DFT results

We ran GGA-PBEsol on TiTa3NbC5 (#160) and found that its cell volume per atom is 10.8 Å³ per atom.
When a 2D slab of CuTe is calculated with HSE03, the calculated bandgap energy is 0.00 eV.